rock-salt CaTe (Fm-3m), neutral Ca interstitial, 32-atom cell | PBE+D3 | total spin moment per cell: 0.000 Bohr magnetons | largest atomic spin magnetic moment: 0.000 Bohr magnetons
FeSbO4 (Cmmm), neutral O vacancy (next to 2 Fe and 1 Sb), 24-atom cell | r²SCAN | total spin moment per cell: 0.000 Bohr magnetons | largest atomic spin magnetic moment: 3.921 Bohr magnetons
WMoSSe3 (P3m1), neutral W-on-Se antisite (site 2 of 3), 24-atom cell | GGA-PBE | total spin moment per cell: 2 Bohr magnetons | largest atomic spin magnetic moment: 1.662 Bohr magnetons
trigonal Ga4TeSSe2 (P3m1), I_S center, 1-in-4 replacement | PBE+D3(BJ) (remark: doubtful) | total spin moment per cell: 0.111 Bohr magnetons | largest atomic spin magnetic moment: 0.005 Bohr magnetons
monoclinic gallium aluminum arsenide Ga$_3$Al$_4$As$_7$ (Cm, no. 8), neutral V$_{As}$ center (site 1 of 7), cell size N$_{atoms}$ = 42 | LDA (remark: doubtful: the moment doesn't fit the electron count, so bands are partly filled on this k-mesh) | total spin moment per cell: 0.530 Bohr magnetons | largest atomic spin magnetic moment: 0.036 Bohr magnetons
CaAuAs (P63/mmc), La substituting for Ca, 12.5% La | LDA (remark: doubtful) | total spin moment per cell: 0.032 Bohr magnetons | largest atomic spin magnetic moment: 0.004 Bohr magnetons
cubic potassium chloride (Pm$\bar{3}$m, no. 221), Ba$_{K}$ center, 1/16 substitution | RPBE | total spin moment per cell: 0.994 Bohr magnetons | largest atomic spin magnetic moment: 0.317 Bohr magnetons
akdalaite (HAl$_5$O$_8$), Ge$_{Al}$ center (site 1 of 3), 1/10 substitution | r²SCAN | total spin moment per cell: 0.938 Bohr magnetons | largest atomic spin magnetic moment: 0.176 Bohr magnetons
trigonal ZrSiC$_2$ (P3m1, no. 156), neutral V$_{Zr}$ center (site 2 of 3), cell size N$_{atoms}$ = 36 | RPBE (remark: doubtful) | total spin moment per cell: 0.401 Bohr magnetons | largest atomic spin magnetic moment: 0.049 Bohr magnetons
layered Li2MnO3 (C2/m), neutral O vacancy (site 2 of 2), 36-atom cell | r²SCAN | total spin moment per cell: 0.000 Bohr magnetons | largest atomic spin magnetic moment: 2.916 Bohr magnetons
rhombohedral magnesium cadmium zinc oxide Mg$_2$CdZn$_2$O$_5$ (R3m, no. 160), Fe$_{Zn}$ center (site 2 of 2), doped with 16.7% iron | GGA-PBEsol (remark: doubtful: the moment doesn't fit the electron count, so bands are partly filled on this k-mesh) | total spin moment per cell: 4.59 Bohr magnetons | largest atomic spin magnetic moment: 3.703 Bohr magnetons
monoclinic indium aluminum nitride In$_3$Al$_5$N$_8$ (Pm, no. 6), Ti$_{In}$ center (site 1 of 3), 1/6 substitution | r²SCAN | total spin moment per cell: 0.906 Bohr magnetons | largest atomic spin magnetic moment: 0.590 Bohr magnetons
cubic Mg$_4$Se$_3$S (Pm$\bar{3}$m, no. 221), Cl$_{S}$ center, 1/4 substitution | LDA (remark: doubtful) | total spin moment per cell: 0.010 Bohr magnetons | largest atomic spin magnetic moment: 0.001 Bohr magnetons
alpha-Ga2O3 (R-3c), Cd substituting for Ga, 25% Cd | LDA | total spin moment per cell: 1 Bohr magnetons | largest atomic spin magnetic moment: 0.205 Bohr magnetons
thallium(I) oxide, F$_{O}$ center in a sheet, 1/12 substitution | r2SCAN+D3(BJ) (remark: doubtful) | total spin moment per cell: 0.000 Bohr magnetons | largest atomic spin magnetic moment: 0.000 Bohr magnetons
trigonal tin nitride (P31c, no. 159), Ga$_{Sn}$ center (site 1 of 2), 1/12 substitution | r²SCAN (remark: doubtful) | total spin moment per cell: 1 Bohr magnetons